DFT results

Calculations on a freestanding ZrO2 membrane with (010) faces and 6 cation layers, derived from the monoclinic P21/c polymorph (pristine surfaces, ε_biaxial = -3%) with r²SCAN+rVV10 (remark: not checked against measurements) yield a polar displacement of the cations relative to the anions in the film's middle (in-plane magnitude) of 0.035 Å and a polar displacement of the cations relative to the anions in the film's middle (out-of-plane magnitude) of 0.000 Å.